DFT results

HfNbNi (Ima2), on the lattice of TaNbNi by PBEsol+DMFT -> calculated band gap 0.0 eV
silver zinc tin telluride (Ag₂ZnSnTe₄) (No. 121) by HSE06 -> calculated band gap 0.4 eV
K2MgCdAs2 (P-4m2) by HSEsol -> calculated band gap 1.2 eV
Sc-Pb compound Sc₂Pb (No. 194), with the lattice vectors of Sc₂Sn by r²SCAN -> calculated band gap 0.0 eV
Sc2BiAsO6 (R3m) by r2SCAN+D3(BJ) -> calculated band gap 3.8 eV
strontium calcium tin oxide (Sr₂CaSnO) (No. 123) by PBEsol -> calculated band gap 0.0 eV
zirconium sulfide (ZrS₂) (No. 186), +3% [112̄0] uniaxial strain, lateral dimensions fixed by MGGAC -> calculated band gap 1.7 eV [measured: unstrained ZrS2 (P-3m1): band gap 1.82 eV]
Lu2Y2GaN5 (R-3m), on the lattice of Lu2In2GaN5 by optB88-vdW -> calculated band gap 0.4 eV